ordered HgS0.5Se0.5 [P3m1, trigonal]
functional: PBEsol+D3
remark: without LO-TO splitting
ω_max(Γ): 265 cm⁻¹

GeCrTe3, neutral point defect V_Te in a sheet, 30-atom supercell
functional: DFT-PBEsol
net spin magnetic moment per cell: 18 μB
maximum spin magnetic moment on a single atom: 2.919 μB

diantimony tritelluride, free-standing 2D crystal
functional: hybrid DFT (HSE06)
electron affinity: 4.33 eV

Ta2MoCN2 [Amm2, orthorhombic]
functional: DFT-PBE
lattice parameter a: 2.902 Å
b lattice parameter: 9.173 Å
c: 5.184 Å
theoretical density: 11.98 g cm⁻³
⟨dNN⟩: 2.069 Å
mean interatomic distance between carbon and its 5 nearest neighbouring atoms: 2.150 Å

rock salt scandium monoarsenide, neutral point defect F_i, 32-atom supercell
functional: DFT (LDA)
density of electronic states g(E) within roughly 0.4 eV on either side of the Fermi level: 0.164 states/eV per atom

MnPd2Li [Fm-3m, cubic], (110) surface, 4.3 Å thick film
functional: DFT-PBEsol
net magnetization: 1.16 μ_B/atom

BiInSe3 [R3m], sheet, 1 layer
functional: PBE0@PBE
remark: doubtful
electron affinity: 4.08 eV

alpha-zirconium [P63/mmc, hexagonal], (10-11) surface, 12.1 Å thick film
functional: DFT (r2SCAN)
density of electronic states g(E) within roughly 0.2 eV on either side of the Fermi level: 1.304 states/eV per atom